First-principles data

r2SCAN run on monoclinic Cd5ZnO6 [C2/m], N interstitial finished: lattice volume expansion due to a single nitrogen interstitial = 14.2 Å³, N-induced change in net cell magnetic moment (one atom added) = 1.08 μB
r2SCAN+rVV10 run on tetragonal Ga4SnSb2Te [I-42m], N interstitial finished: lattice volume expansion due to a single nitrogen interstitial = 18.4 Å³
r2SCAN run on hexagonal Ni2Si3 [P6_3/mmc], N interstitial finished: lattice volume expansion due to a single nitrogen interstitial = 10.4 Å³, N-induced change in net cell magnetic moment (one atom added) = 0.00 μB
r2SCAN run on orthorhombic InGaN2 [Pmc2_1], N interstitial finished: lattice volume expansion due to a single nitrogen interstitial = 13.1 Å³, N-induced change in net cell magnetic moment (one atom added) = 1.07 μB